Computed values

clean Pt(111), As atom (bonded to 3 Pt of the surface) of reacted AsH3 (split into As (on Pt) and 3 × H (on Pt)), at a coverage of 0.94/nm²; r2SCAN ΔSCF on r2SCAN+rVV10 geometries (remark: its lab check passed, but had no case like this; its calibration, in a metal, may not carry over; other products may be lower); core-level As 3d5/2 binding energy (from the Fermi level, calibrated to one measured line): 41.00 eV